According to r2SCAN-L, Ba4N2BrI in R-3m has a hole mass (harmonic mean over directions) of 1.830 m_e.